Q: What does DFT-PBEsol give for the (001) surface of C54 TiGe2 (space group Fddd) (10.9 Å film)?
A: The surface energy is 1.76 J/m2.

Q: What does DFT-PBEsol give for the (001) surface of Au$_{4}$Ag (space group C2/m) (12.3-Å-thick slab)?
A: The surface energy is 1.16 J/m2.

Q: What does DFT-PBEsol give for the (11$\bar{2}$0) surface of WC-type tantalum carbide (9.1-Å-thick slab)?
A: The surface energy is 2.87 J/m2.
Experiment gives TaC (phase not stated) a mean surface energy of 1.29 J/m² (1373 K).

Task: estimate the DFT-PBEsol result for the (110) surface of CsCl-type LiHg (space group Pm-3m) (11.5 Å film).
Answer: surface energy 0.64 J/m2

Q: What does DFT-PBEsol give for the (11$\bar{2}$0) surface of A-type yttria (7.3-Å-thick slab)?
A: The surface energy is 1.51 J/m2.
Experiment gives Y2O3 (cubic, Ia-3) a mean surface energy of 1.66 J/m² (surface enthalpy).

Task: estimate the DFT-PBEsol result for the (010) surface of In2AsSb (space group Cm) (5.7 Å film).
Answer: surface energy 0.32 J/m2

Task: estimate the MACE-MPA-0 (machine-learned potential) result for the (11$\bar{2}$0) surface of Si$_{5}$CGe$_{4}$ (space group R3m) (3.8-Å-thick slab).
Answer: surface energy 0.67 J/m2

Task: estimate the PBEsol+D3(BJ) result for the (100) surface of InGa$_{2}$Sb$_{3}$ (space group I$\bar{4}$m2) (8.8-Å-thick slab) (remark: doubtful: it includes the strain energy of another functional's geometry).
Answer: surface energy 0.74 J/m2